DFT results

Formula; Space group; Method; Remark; Energy of mixing from PbSe and ZnSe in the Fm-3m structure [meV/atom]
Zn3PbSe4; Pm-3m; r²SCAN+SOC; doubtful: the cell and its end members may not have kept one structure; 137.1